Calculated properties

r2SCAN+rVV10 predicts that rhombohedral LaZnGeBr [R-3m, no. 166] has a nearest-neighbour Zn–Ge distance of 2.57 Å, a nearest-neighbour La–Ge distance of 3.00 Å and a nearest-neighbour La–Br distance of 3.09 Å.

DFT-HSE06 predicts that Cu2VO5 [Pnnm] has a maximum absolute site-projected moment within Cu spheres of 0.71 μ_B.

DFT-r2SCAN gives cubic strontium aluminum oxide (Sr<sub>6</sub>Al<sub>7</sub>O<sub>16</sub>) [I-43d, no. 220] a bulk modulus K of 100 GPa.

r2SCAN+U predicts that Li4Mn3Cr(PO4)4 [Pm] has an effective electron mass in the b direction of 1.6 m_0 and an effective electron mass in the a direction of 49 m_0.